Calculated properties

When the (100) face of tetragonal In<sub>5</sub>As<sub>4</sub>Sb in I-4m2, tetragonal (4.4 Å thick film) is calculated with r²SCAN (remark: doubtful: it includes the strain energy of another functional's geometry), the surface energy is 0.44 J/m².
We ran PBE on the (0001) face of quartz-type germanium dioxide (11.6 Å thick film) and found that its surface energy is 0.42 J/m².
We ran PBE on the (100) face of tetragonal HfNi<sub>2</sub>Si<sub>2</sub> in I4/mmm, tetragonal (5.6 Å thick film) and found that its surface energy is 2.21 J/m².
When the (100) face of tetragonal Li<sub>2</sub>CaSiO<sub>4</sub> (lithium calcium silicate) in I-42m, tetragonal (7.6 Å thick film) is calculated with PBEsol, the surface energy is 1.11 J/m².
When the (110) surface of delta′-Ti2N in I41/amd (7.3 Å film) is calculated with PBE (remark: doubtful: it includes the strain energy of another functional's geometry), the surface energy is 2.73 J/m².
When the (11-20) face of rhombohedral In<sub>4</sub>AlP<sub>3</sub>Sb<sub>2</sub> in R3m, rhombohedral (8.6 Å thick film) is calculated with r²SCAN (remark: doubtful: it includes the strain energy of another functional's geometry), the surface energy is 0.55 J/m².
We ran PET-OMat-S (machine-learned potential) on the (100) face of orthorhombic Ga<sub>2</sub>AlSbAs<sub>2</sub> in Imm2, orthorhombic (6.2 Å thick film) and found that its surface energy is 0.57 J/m².
When the (100) face of monoclinic MgZn<sub>2</sub>O<sub>3</sub> in C2, monoclinic (4.8 Å thick film) is calculated with PET-OMAD-S (machine-learned potential), the surface energy is 1.26 J/m².
We ran PW91 on the (110) face of zincblende cadmium sulfide in F-43m, cubic (8.2 Å thick film) (remark: doubtful: it includes the strain energy of another functional's geometry) and found that its surface energy is 0.35 J/m².
We ran PBEsol on the (010) face of orthorhombic PtPdGe<sub>2</sub> in Pmc2<sub>1</sub>, orthorhombic (6.1 Å thick film) and found that its surface energy is 1.82 J/m².
When the (0001) face of trigonal SnO<sub>2</sub> (tin dioxide) in P3<sub>2</sub>21, trigonal (10.4 Å thick film) is calculated with MACE-MPA-0 (machine-learned potential), the surface energy is 0.35 J/m².
When the (110) surface of HfSnS4 in Imma (7.7 Å film) is calculated with PBE (remark: doubtful: it includes the strain energy of another functional's geometry), the surface energy is 0.36 J/m².